We ran r2SCAN+rVV10 with HSE06 band edges on the β-PbF₂(111)/monoclinic HfS₃(001) interface, lattice match 2 and found that its band offset VBM(film) − VBM(substrate) is -0.784 eV and its band offset CBM(film) − CBM(substrate) is 2.71 eV. We ran HSE06 + SOC on the Hg₀.₁₂₅Zn₀.₈₁₂₅Mg₀.₀₆₂₅Te/In₀.₁₈₇₅Al₀.₆₈₇₅Ga₀.₁₂₅Sb interface, coherently strained to (110)-oriented GaSb (remark: this method failed a lab check: barrier for electrons) and found that its band offset CBM(second layer) − CBM(first layer) is 0.0297 eV. When tetragonal Mo2B (I4/mcm) is calculated with r²SCAN, the rigidity modulus is 159 GPa and the Young's modulus of elasticity is 406 GPa. We ran r2SCAN+rVV10 on trigonal Ta₂C(0001)/tetragonal Cu₂ZnGeS₄(001) and found that its d_min (film–substrate) is 2.44 Å and its potential step due to the interface dipole is 0.309 eV. When 1T-PtTe₂(0001)/tetragonal AgAlSe₂(101) is calculated with r2SCAN+rVV10 (remark: this method failed a lab check: work of separation), the work of separation (WoS) is 0.340 J/m^2. When the Al–InGaP₂(110) interface is calculated with r²SCAN, the interfacial energy is 0.241 J/m^2. When cubic InSb(110)/cubic SrTe(100), lattice match 2 is calculated with r2SCAN+rVV10, the work of separation (WoS) is 0.267 J/m^2, the d_min (film–substrate) is 3.57 Å and the potential step due to the interface dipole is 0.355 eV. We ran r2SCAN+rVV10 on BL ZnC₄H₂O₄(H₂O)₂ and found that its reversible work of separation per unit interface area is 0.613 J/m^2, its interfacial shear stiffness is 52.9 GPa/nm and its interlayer gap measured between outermost atom centers is 0.702 Å. When cubic Lu₂Ti₂O₇(100)/orthorhombic Ba₂ZnBi₂(010) is calculated with r2SCAN+rVV10, the work of separation (WoS) is 1.01 J/m^2, the d_min (film–substrate) is 2.47 Å and the potential step due to the interface dipole is 0.625 eV. We ran r2SCAN+rVV10 on hexagonal TiB₂(101̄2)/cubic Ti₂C(100) and found that its work of separation (WoS) is 4.69 J/m^2, its d_min (film–substrate) is 2.05 Å and its contact potential is 1.27 eV. When hexagonal Re(0001)/cubic MgAl₂O₄(111) is calculated with r2SCAN+rVV10 (remark: this method failed a lab check: work of separation), the work of separation (WoS) is 2.67 J/m^2. We ran r2SCAN+rVV10 on tetragonal SnO₂(110)/4H SiC(101̄0) and found that its work of separation (WoS) is 2.11 J/m^2, its d_min (film–substrate) is 1.49 Å and its potential step due to the interface dipole is 0.856 eV. When orthorhombic SrNbO₃(010)/tetragonal ZrAl₃(001) is calculated with r2SCAN+rVV10, the work of separation (WoS) is 2.62 J/m^2, the d_min (film–substrate) is 2.03 Å and the contact potential is -2.34 eV. When SSe₂Zn₃ (#9) is calculated with r²SCAN, the ρ_calc is 4.94 g/cm3, the ΔE vs. competing phases is 5 meV/atom and the E_coh is 2.96 eV atom⁻¹. When the a-ZrO₂/Ti₃Ru interface is calculated with r2SCAN with HSE06 band edges (remark: a learned potential made the glass; doubtful), the hole injection barrier is 4.10 eV. We ran r2SCAN+rVV10 on MoC(101̄0) covered by Cu(001) and found that its interfacial cleavage energy is 3.64 J/m^2, its adhesion work (no more than twice the surface energy of the metal) is 3.64 J/m^2, its wetting angle θ is 36.6 degrees and its interfacial separation is 1.61 Å. When Pt3In7 (Im-3m) is calculated with r²SCAN, the net magnetic moment μ is 0.00 Bohr magnetons per atom. When TaV (#221) is calculated with r2SCAN+rVV10, the highest magnetic moment on any atom is 1.22 Bohr magnetons, the saturation magnetization is 0.00 T, the magnitude of the spin polarisation of the Fermi-level density of states is 0.00 % and the energy of the lowest non-ferromagnetic order relative to the ferromagnetic state is -45 meV per magnetic atom. When tetragonal Sn(101)/cubic LaSn₃(111) is calculated with r2SCAN+rVV10, the work of separation (WoS) is 1.17 J/m^2, the d_min (film–substrate) is 3.03 Å and the contact potential is 0.370 eV. We ran HSE06 + SOC on the AlN/Al₀.₉₃₇₅In₀.₀₆₂₅N interface, coherently strained to (0001)-oriented Al₀.₅Ga₀.₅N (remark: this method failed a lab check: barrier for holes) and found that its band offset VBM(first layer) − VBM(second layer) is 0.0110 eV. When Fm-3m ZrN(100) on Fm-3m Cs2ZrCl6(100) is calculated with r2SCAN+rVV10, the d_min (film–substrate) is 2.78 Å and the potential step due to the interface dipole is 0.0280 eV. When hexagonal Nb₄AlC₃(0001)/cubic ZnS(110) is calculated with r2SCAN+rVV10, the d_min (film–substrate) is 2.49 Å and the potential step due to the interface dipole is 0.356 eV. We ran r²SCAN on the As₂Ba₂O₂Zn₃(105) surface (#139) (remark: may be polar) and found that its surface energy σ is 0.77 J/m^2. When rock-salt MgO(100)/rhombohedral Cs₂O(0001) is calculated with r2SCAN+rVV10, the work of separation (WoS) is 0.245 J/m^2, the d_min (film–substrate) is 3.66 Å and the potential step due to the interface dipole is 0.222 eV.